First-principles data

In8N4P2SbAs (P1) by PET-MAD-S 1.6 (machine-learned potential) -> formation energy 0.0 eV per atom
TiPt9Pd2 (P4/mmm), neutral titanium-on-platinum antisite (site 1 of 4), 24-atom supercell by DFT (PBEsol) -> density of states within about 0.4 eV of the Fermi level 1.112 states/eV per atom
Y4Hf2ZrO12 (P1) by DFT (PBEsol) -> formation energy -3.7 eV per atom
Hf2PdAu3 (P4mm) by r2SCAN meta-GGA -> density of states within about 0.4 eV of the Fermi level 0.275 states/eV per atom
HfGeO4 (I41/a), manganese replacing germanium, on 1 of 4 sublattice sites by HSE06 hybrid DFT -> calculated widest gap near the Fermi level 3.151 eV, calculated gap between filled and empty levels 3.151 eV, net spin moment of the cell 3 μB, largest spin moment on one atom 2.647 μB
Ba2Pd6BAs (R-3m), carbon replacing boron, on 1 of 4 sublattice sites by r2SCAN meta-GGA -> lattice constant a 6.012 Å, lattice constant c 18.65 Å, mean distance from the doped site to its 6 nearest neighbours 2.080 Å, change in volume per atom -0.392 %
ordered BiSbS0.5Te2.5 (P2/m), free-standing 2D crystal, 1L by r²SCAN+D3(BJ) (remark: doubtful) -> hole mass (harmonic mean over directions) 0.545 m_e
LaIrIn2(010) (Cmcm), film 5.1 angstroms in thickness by PET-OMat-S (machine-learned potential) -> surface energy 0.7 J/m²